DFT results

trigonal LuYO3 (P3m1, no. 156) (in the LaLuO3 lattice) was studied in PBE (remark: without LO-TO splitting), where its top optical phonon equals 465 cm⁻¹.